Simulation summary

cubic Li9Ag3Sb4 (P-43m) | r²SCAN | theoretical bandgap 1.04 eV
orthorhombic YF3 (Cmcm) | HSE | theoretical bandgap 9.86 eV